Simulation summary

WC predicts that Sr₄GaSi₃ (No. 25) (+1% [001] uniaxial strain, lateral dimensions fixed) has a density of electronic states g(E) within roughly 0.2 eV on either side of the Fermi level of 0.357 states/eV per atom.
LDA predicts that NiAs-type titanium monosulfide has a density of electronic states g(E) within roughly 0.2 eV on either side of the Fermi level of 0.575 states/eV per atom, a Fermi-surface average of vF of 2.785 10⁵ m/s, a modulus of rigidity (Hill average) of 109.7 GPa, an aggregate Young's modulus Y (VRH) of 269.8 GPa, an elastic stiffness coefficient c11 of 240.1 GPa and an elastic stiffness coefficient c12 of 105.9 GPa.